Computed values

r²SCAN predicts that FeCo2Ir (space group Fm-3m) has a local magnetic moment on Fe of 3.12 μB, a local magnetic moment on Co of 2.14 μB and a local magnetic moment on Ir of 0.93 μB.
r2SCAN+rVV10 predicts that AgGa2Se4 (space group I-4) has a local magnetic moment on Ag of 0.09 μB and a local magnetic moment on Se of 0.08 μB.
r2SCAN+rVV10 predicts that BaCoGa (space group P4/nmm, #129) has a local magnetic moment on Ba of 0.07 μB.
r2SCAN+rVV10 predicts that Cs2PuSe3 (space group C2/c, #15) has a local magnetic moment on Pu of 4.09 μB.
r²SCAN gives Co2Ni (space group C2/m, #12) a local magnetic moment on Ni of 0.81 μB.
r²SCAN gives Pd14AgAu (space group Amm2, #38) a local magnetic moment on Au of 0.04 μB.
r2SCAN+U gives CuMnFeO4 (space group P4122) a local magnetic moment on Cu of 0.35 μB, a local magnetic moment on Mn of -3.00 μB and a local magnetic moment on Fe of 3.95 μB.
r2SCAN+U predicts that MnWF6 (space group R-3, #148) has a local magnetic moment on Mn of 4.27 μB and a local magnetic moment on W of -0.95 μB.
r2SCAN+rVV10 predicts that Rb2MnSe3 (space group Cmcm, #63) has a local magnetic moment on Mn of 3.20 μB.
r2SCAN+rVV10 gives Tl3PaPu2Se6 (space group C2/m, #12) a local magnetic moment on Pa of 1.07 μB and a local magnetic moment on Pu of 5.09 μB.
r²SCAN predicts that LaSc2Ag2 (space group P4/mbm) has a local magnetic moment on La of 0.34 μB and a local magnetic moment on Sc of 0.14 μB.
r²SCAN gives LiCuNpO4 (space group Imma, #74) a local magnetic moment on Cu of -0.07 μB and a local magnetic moment on Np of 0.94 μB.
r2SCAN+U+rVV10 predicts that Tl3Mn2Br8 (space group C2/m, #12) has a local magnetic moment on Mn of 4.26 μB.
r²SCAN gives Fr3NpF6 (space group C2/m, #12) a local magnetic moment on Np of 3.43 μB.
r2SCAN+U predicts that RbLi2CeI6 (space group R3, #146) has a local magnetic moment on Ce of 1.03 μB.
r2SCAN+U predicts that Ba4CrNb3O12 (space group Im-3m, #229) has a local magnetic moment on Cr of 2.36 μB and a local magnetic moment on Nb of -0.29 μB.